Relaxed structures from a DFT study of interstitial Cu near the interface of amorphous HfO2 on amorphous InGaZn4O7

They can include metastable forms and reference structures, such as a clean host or a free molecule. Learned potentials proposed many of the starting structures, and made any amorphous part.

A periodic cell (CuGa22Hf80In22O314Zn88, charge +1), relaxed in HSE06:
527
Lattice="11 11 0 -11 11 0 0 0 26.5684" pbc="T T T"
O 4.314 8.694 0.02
O -6.597 8.61 0.09
O -0.037 7.114 0.546
O 2.956 6.478 0.629
O 6.881 8.873 0.62
O 2.95 17.478 0.629
O -0.035 18.122 0.569
In 1.409 2.507 0.83
O -4.199 8.972 0.868
O -1.25 9.494 0.881
In 1.576 13.456 0.869
O -1.374 20.491 0.951
Zn 0.05 21.791 1.028
Zn -3.66 7.099 1.078
Zn 0.212 10.771 1.076
Zn -3.534 17.923 1.09
O -4.831 5.548 1.313
Zn -8.172 8.387 1.332
O -4.843 16.443 1.318
O 1.29 4.473 1.43
Zn 2.743 8.327 1.366
O -9.174 9.986 1.362
Zn -5.073 12.762 1.372
Zn 5.84 12.815 1.355
In -2.988 10.507 1.53
O -5.855 10.966 1.479
O 5.276 10.976 1.463
O 1.346 15.432 1.452
O 1.893 9.965 1.625
Cu 5.466 8.304 1.69
In 7.769 10.412 1.652
Zn 4.408 17.031 1.921
O -0.201 1.567 2.032
Zn 4.381 5.9 1.96
O -0.07 12.574 2.031
Zn -7.707 11.058 2.095
Zn -0.838 7.903 2.169
Zn 3.479 10.959 2.179
Zn -0.833 18.948 2.213
O -3.132 12.411 2.274
Zn -5.453 9.183 2.428
O -8.424 12.847 2.445
O 7.718 12.3 2.528
O 2.718 12.78 2.5
O -5.591 14.132 2.614
O 5.405 14.224 2.579
O -2.135 4.043 2.73
Zn -4.095 4.376 2.703
O -2.101 15.082 2.717
Zn -4.081 15.285 2.712
O -2.526 18.166 2.745
Ga -1.767 2.27 2.835
O -2.567 7.205 2.771
O -6.761 7.848 2.789
Ga -1.647 13.336 2.758
O 4.123 7.726 2.869
Zn 1.429 5.112 3.185
Zn 1.492 16.162 3.196
O -3.952 9.947 3.545
O 3.436 5.331 3.605
O 3.474 16.463 3.618
Zn 0.953 1.827 3.696
O 0.114 6.473 3.683
O 7.043 9.85 3.732
Zn 1.045 12.799 3.716
In -7.283 14.131 3.72
In 3.752 14.232 3.725
O 0.147 17.469 3.697
O -0.753 9.147 3.927
Zn 5.419 8.788 3.984
O -7.032 10.599 3.968
O -0.684 20.137 3.991
In -1.964 5.669 4.127
O 4.14 10.417 4.108
In -1.968 16.694 4.122
Zn 5.923 11.414 4.292
O 1.7 3.495 4.422
Zn -2.821 8.623 4.37
Zn -5.228 11.215 4.377
O 1.755 14.512 4.416
O -1.004 12.846 4.501
Ga 3.726 18.141 4.478
O -1.028 1.842 4.554
O -3.928 4.888 4.632
O 2.176 8.314 4.621
O -3.942 15.887 4.614
O 2.239 19.337 4.647
Ga 3.448 6.861 4.726
Zn 8.369 8.81 4.71
Zn -0.887 10.921 4.706
Ga 0.377 7.937 4.785
Zn 10.23 10.921 4.788
Ga 0.462 18.888 4.818
O 5.04 13.078 5.028
O -9.698 11.311 5.116
O 1.336 11.274 5.095
O -6.013 13.078 5.075
Ga -8.232 10.047 5.178
Ga 2.749 9.991 5.199
O 5.062 7.529 5.507
Zn -4.663 14.376 5.495
Zn 6.379 14.377 5.528
O -2.707 7.185 5.66
O -5.925 7.416 5.673
O -2.753 18.175 5.713
Zn 1.027 4.653 5.883
O -0.964 4.947 5.87
Zn 1.008 15.633 5.909
O -0.995 15.928 5.86
Zn -1.433 3.045 6.126
Zn -4.478 6.151 6.1
O -2.085 10.444 6.137
O 8.919 10.356 6.133
Zn -1.437 14.027 6.085
Zn -4.483 17.16 6.076
O 2.434 6.041 6.211
O 6.027 10.833 6.365
O -4.967 10.863 6.36
O 2.249 17.001 6.438
O 0.111 7.912 6.602
O 0.045 18.894 6.598
Ga 1.199 1.368 6.661
Ga 1.214 12.315 6.653
O -3.243 13.435 6.737
O 7.776 13.392 6.741
Zn -5.634 9.002 6.765
Zn -6.335 12.269 6.791
Zn 4.704 12.278 6.763
O 0.471 3.008 6.941
Zn 5.287 9.012 6.93
O 3.282 9.459 6.925
O -7.608 9.637 6.88
Ga -3.314 11.526 6.949
O 0.463 13.947 6.923
O 5.354 15.513 6.91
O -5.624 15.601 6.89
Ga 7.689 11.475 6.954
In -1.547 6.566 7.327
In -1.546 17.53 7.343
Zn -0.823 9.563 7.361
O 2.886 12.091 7.397
Zn -0.756 20.543 7.437
O -8.156 12.187 7.452
Zn 3.677 16.257 7.501
Zn 3.698 5.259 7.557
Zn 1.983 7.679 7.604
O 0.092 0.323 7.703
O 0.162 11.256 7.726
Zn 1.842 18.487 7.704
O -3.374 5.533 7.992
O -3.345 16.514 8.04
O -4.672 8.343 8.366
O 6.26 8.294 8.425
In -4.402 14.678 8.423
Ga -8.33 10.452 8.471
Ga 2.669 10.456 8.515
O 5.261 13.005 8.504
O -5.756 13.059 8.499
In 6.568 14.665 8.451
Zn 0.626 3.899 8.734
O -0.316 5.592 8.735
O -1.637 8.396 8.735
Zn 0.664 14.881 8.715
O -0.271 16.587 8.733
O 3.462 6.876 8.777
O 7.7 11.226 8.756
O -3.324 11.276 8.757
O -1.612 19.379 8.784
O 1.422 20.096 8.794
O 2.593 4.158 8.932
O 1.47 9.091 8.908
O 2.626 15.122 8.934
O 3.473 17.893 8.907
Zn 3.35 13.343 9.221
Zn -7.693 13.355 9.213
Ga 0.249 0.927 9.445
Ga 0.26 11.925 9.449
Zn -6.377 8.354 9.481
In -4.253 6.465 9.624
O 4.201 10.235 9.636
O -6.81 10.257 9.612
Zn 5.758 11.518 9.635
Zn -5.271 11.568 9.622
In -4.251 17.482 9.638
Zn 4.555 8.294 9.717
O -0.309 2.595 9.821
In 7.721 9.334 9.849
In -3.333 9.361 9.805
O -8.96 11.748 9.844
O 2.063 11.798 9.832
O -0.306 13.594 9.806
O 5.371 15.895 10.041
O -5.66 15.944 10.053
In -0.126 8.948 10.267
In -0.049 19.959 10.343
O -0.895 10.891 10.376
O 10.115 10.895 10.392
Zn -2.754 12.367 10.443
Zn 8.286 12.356 10.429
O -3.649 14.14 10.412
O 7.391 14.125 10.405
In 3.296 5.555 10.455
Ga -0.723 5.934 10.469
In 3.319 16.494 10.476
Ga -0.7 16.933 10.464
O -2.564 6.118 10.886
O -4.942 7.988 10.865
O 6.235 8.048 10.938
O -2.543 17.125 10.88
O -6.946 13.117 11.042
O 0.566 18.125 11.044
O 0.482 7.165 11.081
O -4.116 11.001 11.095
O 6.946 11.006 11.109
O 4.101 13.095 11.053
Zn 5.596 14.346 11.382
Zn -5.447 14.378 11.365
O -2.089 8.886 11.478
In -7.671 10.983 11.542
O -1.997 19.875 11.52
Zn -2.55 4.268 11.639
O 3.741 7.341 11.581
In 3.34 11.02 11.556
Zn -2.564 15.279 11.632
O -0.533 4.569 11.71
O -0.565 15.566 11.712
Zn -0.235 2.63 11.781
Zn -0.229 13.638 11.765
O -9.405 9.793 11.926
O 1.582 9.915 11.969
Zn 2.021 8.055 12.114
O 2.306 15.607 12.089
O 3.727 17.892 12.105
O 2.41 4.713 12.156
Zn -1.565 10.634 12.24
Zn 2.07 18.942 12.178
Zn 9.426 10.642 12.263
O -1.92 12.61 12.288
O 9.09 12.619 12.314
Zn -8.25 13.698 12.405
Zn 2.76 13.689 12.418
Zn -2.719 18.398 12.537
Zn -2.682 7.398 12.554
Ga -5.826 7.947 12.589
Ga 5.173 8.027 12.606
O -6.291 9.729 12.581
O 4.752 9.829 12.625
Zn -4.635 10.785 12.948
O 1.037 1.845 12.965
Zn 6.418 10.83 12.963
O 1.019 12.879 12.984
Zn 0.559 5.498 13.089
Zn 0.562 16.445 13.082
O -5.856 15.001 13.194
O 5.156 15.026 13.174
O -4.437 7.039 13.425
O 6.519 7.014 13.418
O -7.252 11.931 13.449
O 3.699 11.999 13.47
O -2.803 4.12 13.559
O -2.817 15.102 13.554
Zn 3.494 16.138 13.626
O 1.458 7.164 13.724
Zn -9.948 10.856 13.7
Zn 1.043 10.899 13.71
Zn 3.486 4.971 13.807
O -4.454 12.612 13.802
O 6.557 12.647 13.802
O 1.381 18.122 13.78
O -1.409 6.667 13.868
O -0.801 9.981 13.875
Ga -2.729 13.275 13.861
Ga 8.286 13.296 13.888
O -1.472 17.669 13.892
O -0.79 20.984 13.897
Zn -4.498 5.1 13.976
Zn -4.501 16.083 13.972
Zn -0.23 8.141 14.318
O -3.835 9.598 14.293
O 7.187 9.582 14.276
Zn -0.267 19.119 14.338
O 2.932 3.14 14.425
O 2.959 14.243 14.425
O -0.065 4.284 14.631
O 4.5 8.156 14.624
Zn -6.921 10.248 14.608
Zn 4.067 10.305 14.601
O -0.074 15.282 14.647
O -6.477 8.203 14.727
Hf -6.188 13.205 14.7
Hf 4.81 13.268 14.683
O -8.811 9.72 14.888
O 2.198 9.748 14.911
Hf 1.091 2.671 14.997
Hf 1.141 13.714 14.987
O -1.707 12.526 15.186
O 9.336 12.552 15.199
Hf -1.716 5.273 15.352
Hf 2.578 7.724 15.408
Hf -2.256 10.327 15.382
Hf 8.748 10.32 15.39
Hf -1.728 16.265 15.352
O 3.107 16.772 15.447
Hf 2.571 18.718 15.424
O 3.05 5.751 15.504
Hf 6.515 7.842 15.516
Hf -4.488 7.853 15.537
O -3.725 5.906 15.614
O -10.027 11.832 15.592
O 0.973 11.877 15.599
O -3.74 16.892 15.614
O -6.231 11.671 16.029
O 4.769 11.708 16.009
O -5.938 14.767 16.045
O 5.108 14.788 16.044
O 0.643 7.92 16.126
O -2.521 8.348 16.112
O -2.536 19.345 16.121
O -2.802 3.772 16.23
O -2.822 14.763 16.228
O 0.641 18.944 16.163
O 7.537 11.473 16.535
O -0.732 9.99 16.609
O -3.46 11.451 16.567
O -0.753 20.989 16.639
O 1.791 3.293 16.808
O 1.822 14.326 16.818
Hf -9.693 10.266 16.875
Hf 1.317 10.291 16.865
O -5.615 6.57 17.017
O 5.382 6.585 16.998
O -5.122 9.097 17.026
O 5.838 9.117 16.958
O -1.178 6.027 17.134
Hf 3.383 15.635 17.119
O -1.191 17.025 17.139
Hf 3.344 4.608 17.179
O -8.101 8.768 17.189
O 2.902 8.76 17.18
Hf -2.274 13.073 17.219
Hf 8.726 13.079 17.232
Hf -4.407 4.722 17.375
Hf -4.423 15.705 17.365
Hf -0.888 8.037 17.462
Hf -0.898 19.03 17.482
Hf -5.155 11.061 17.682
Hf 5.844 11.077 17.654
O -0.765 14.502 18.046
O -0.766 3.506 18.062
O -9.072 11.693 18.085
O 1.942 11.71 18.077
Hf -6.531 7.921 18.189
Hf 4.474 7.928 18.175
O -0.86 1.028 18.3
O 2.978 6.226 18.347
O -0.861 12.025 18.293
O -3.77 13.85 18.323
O 7.23 13.866 18.323
O 2.971 17.225 18.315
Hf 0.884 2.291 18.523
Hf 0.897 13.308 18.51
O -6.125 15.254 18.504
O 4.876 15.264 18.498
O 0.35 9.383 18.628
O -3.323 5.821 18.743
O -3.341 16.803 18.738
O 0.327 20.391 18.656
O -2.238 8.66 18.916
O -2.261 19.664 18.916
O -6.289 9.874 18.971
O 4.746 9.877 18.958
O -3.525 11.272 19.028
O 7.484 11.287 18.997
O 2.314 3.798 19.186
Hf -1.453 5.101 19.186
O -5.928 12.477 19.213
O 5.084 12.485 19.206
O 2.307 14.798 19.213
Hf -1.467 16.08 19.181
O 0.293 6.853 19.327
O 0.295 17.863 19.331
Hf -1.654 10.603 19.567
Hf 9.344 10.601 19.576
O -5.376 7.419 19.832
O 5.614 7.405 19.825
Hf 1.834 5.675 20.089
Hf -6.829 14.209 20.09
Hf 4.17 14.226 20.084
Hf 1.84 16.678 20.069
Hf -3.345 7.678 20.281
Hf 7.646 7.655 20.265
Hf -3.809 12.972 20.318
Hf 7.186 12.981 20.307
O -2.365 3.628 20.368
Hf 1.063 8.767 20.368
O -2.363 14.615 20.37
Hf 1.044 19.756 20.387
O 0.607 1.99 20.525
O 0.616 12.993 20.512
O 2.732 7.558 20.646
O -8.626 10.292 20.608
O 2.396 10.302 20.566
Hf -6.669 10.958 20.563
Hf 4.356 10.965 20.55
O 2.74 18.564 20.617
O -0.067 4.668 20.725
O -0.072 15.662 20.719
O -2.03 12.112 20.849
O 8.958 12.116 20.84
O -2.026 6.394 20.924
O -2.015 17.386 20.892
O -0.132 10.334 21.041
O -5.115 14.414 21.091
O 5.88 14.406 21.102
O -0.151 21.328 21.062
O 3.544 4.963 21.187
O -7.691 12.654 21.181
O 3.322 12.658 21.171
O 3.549 15.987 21.187
O -2.658 9.509 21.281
O 8.333 9.499 21.29
O -4.866 11.51 21.428
O 6.154 11.51 21.43
Hf -1.021 2.727 21.569
Hf -0.998 13.724 21.568
Hf -6.32 7.377 21.668
Hf 4.68 7.376 21.667
Hf 1.571 11.712 21.828
O -6.301 9.432 21.896
O 4.741 9.425 21.86
Hf -9.447 11.71 21.851
O 6.721 7.922 22.13
O -4.295 7.978 22.144
O -0.057 7.976 22.055
O -0.087 18.971 22.079
O 1.392 5.926 22.315
O 1.374 16.94 22.302
Hf -0.786 5.882 22.45
Hf -0.799 16.878 22.435
O -5.258 5.887 22.64
O 5.668 5.876 22.693
Hf -4.413 10.028 22.701
Hf 6.648 9.985 22.651
O -3.179 13.518 22.653
O 7.85 13.542 22.657
Hf -1.13 9.864 22.836
O -0.169 12.152 22.943
Hf -4.475 15.069 22.945
Hf -1.09 20.858 22.892
O -0.188 1.142 22.951
O 1.725 3.223 22.951
O -9.487 9.723 23.043
O 1.614 9.724 22.991
O 1.696 14.257 22.971
Hf 6.523 15.065 22.957
Hf 2.939 4.651 23.127
Hf 2.915 15.683 23.128
O -0.703 3.936 23.187
O -0.74 14.94 23.192
O 3.536 18.264 23.345
O -2.729 5.48 23.426
O 3.544 7.333 23.357
Hf 1.516 7.711 23.444
O -2.767 16.499 23.358
Hf 1.499 18.694 23.477
O -2.732 10.879 23.555
O 8.278 10.885 23.551
O -6.393 14.464 23.618
O 4.591 14.501 23.607
O -2.166 8.265 23.777
O -8.669 11.966 23.797
O 2.364 11.992 23.757
O -2.209 19.298 23.844
Hf -3.888 7.075 24.079
Hf -3.901 18.065 24.107
O -5.288 11.583 24.226
O 5.715 11.642 24.264
O 6.05 8.909 24.43
Hf 0.518 2.466 24.48
O -0.046 6.71 24.474
O -4.942 8.886 24.477
Hf 0.498 13.48 24.504
O -0.066 17.736 24.487
Hf -3.26 12.514 24.624
Hf 7.753 12.506 24.64
O -0.235 9.677 24.722
O 2.463 5.676 24.835
Hf -6.968 12.874 24.843
Hf 4.032 12.907 24.825
O 2.426 16.684 24.849
O -0.256 20.668 24.816
Zn -1.882 4.144 24.872
O -3.833 14.591 24.934
Zn -1.893 15.183 24.897
Hf -9.194 10.427 25.045
Hf 1.833 10.439 24.967
O 7.151 14.569 24.95
O -1.472 2.121 25.099
O -1.484 13.104 25.106
O -5.401 6.13 25.244
O 5.59 6.155 25.294
O 2.086 8.408 25.281
O 2.151 19.413 25.272
Hf -7.101 7.155 25.439
Hf 3.89 7.168 25.424
O 2.374 2.902 25.585
Hf -1.142 8.096 25.627
O 2.352 13.914 25.578
O -0.029 4.111 25.723
O -0.058 15.133 25.723
Hf -1.191 19.083 25.69
O -7.348 11.022 25.75
O 3.642 11.065 25.752
O -2.796 6.989 25.894
O -2.75 17.803 25.873
Hf -5.445 10.187 26.024
Hf 5.572 10.247 25.977
O 0.771 0.901 26.055
O 0.826 11.862 26.055
Zn -5.11 15.383 26.23
Zn 5.893 15.422 26.238
O -3.738 11.411 26.306
O 7.285 11.451 26.343
Hf 1.081 5.639 26.36
O -5.905 13.592 26.354
O 5.026 13.672 26.365
Hf 1.074 16.623 26.404
